DFT results

According to r²SCAN, a Zn atom (bonded to 4 O at 1.92 to 2.00 Å) in amorphous oxide of Ga and Zn in the atomic ratio 1:5 (defect-free quenched configuration #5) (remark: such values missed their lab check; a learned potential made the glass) has a C_Q(⁶⁷Zn) of -12.2 MHz and an asymmetry ηQ of the quadrupole coupling tensor of 0.41.

According to LAK on r2SCAN geometries, a Zn atom (bonded to 4 O; 3.44 Å from the defect) at interstitial H (charge -1; as H on metal; nearest metals Zn at 1.6 Å, Zn at 1.8 Å, Zn at 2.5 Å, In at 2.9 Å and Zn at 3.3 Å) in amorphous oxide of In and Zn in the atomic ratio 1:2 (remark: such values missed their lab check; a learned potential made the glass; usually not the lowest form at this charge) has a C_Q(⁶⁷Zn) of 20.6 MHz.

According to LAK on r2SCAN geometries, a Zn atom (bonded to 4 O; 3.28 Å from the defect) at interstitial H (charge -1; as a hydroxyl; nearest metals Zn at 2.2 Å, Zn at 2.4 Å, Ga at 2.5 Å, Ga at 3.0 Å and Ga at 3.0 Å) in amorphous oxide of Ga and Zn in the atomic ratio 1:1 (remark: such values missed their lab check; a learned potential made the glass; metals trap two of the electrons; includes a lasting rearrangement of the glass) has a C_Q(⁶⁷Zn) of 26.1 MHz.